Calculated properties

crystal, space group, functional, hole mass (harmonic mean over directions) [m_e]
Zn3AsI3, Pm, LDA, 0.281